Calculated properties

According to DFT (LDA), GeSiCSn (P3m1) has an electronic DOS in a window of about ±0.4 eV centered on the Fermi energy of 0.301 states/eV per atom.
At the DFT (PBEsol) level, trigonal GeSi2 (P-3m1, No. 164) (+2.4% uniaxial strain along [1-100]) shows a mean atomic volume of 21 Å3/atom.
According to r2SCAN+rVV10, orthorhombic ordered Zr0.25Ti0.75O2 (C222, No. 21) (+1% uniaxial strain along [010]) has a mean atomic volume of 12 Å3/atom.
According to DFT (PBE), tetragonal YNi4Si2 (P42/mnm, No. 136) has a formation energy of -0.7 eV per atom.
At the DFT (PBEsol) level, tetragonal ordered In0.125Al0.875N (P4/mmm, No. 123) shows a CBM effective mass of 0.47 m0.
According to DFT (PBE), monoclinic Ta2VMoP4 (Pm, No. 6) (-1% uniaxial strain along [010]) has an a-axis lattice constant of 5.805 angstrom, a b-axis length of 3.279 angstrom, a unit-cell edge length c of 6.362 angstrom, a ρ_calc of 8.674 g cm⁻³, a mean nearest-neighbour (NN) spacing of 2.450 angstrom and a shortest P–X distance (X in the first shell) of 2.415 angstrom.
According to DFT (PBE), tetragonal WFeCu2Sb2 (P4mm, No. 99) (+4.5% uniaxial strain along [110]) has a magnetization M of 0.0 μ_B/atom.
At the DFT (PBEsol) level, beta-silicon carbide shows an a-axis lattice constant of 4.356 angstrom, a ρ_calc of 3.222 g cm⁻³, a mean nearest-neighbour (NN) spacing of 1.886 angstrom, a shortest C–X distance (X in the first shell) of 1.886 angstrom and a maximum first-shell C–neighbour separation r_max of 1.886 angstrom. Experimentally, it has a = 4.358 Å (β) and a density of 3.2 g/cm³ (cubic, 298 K).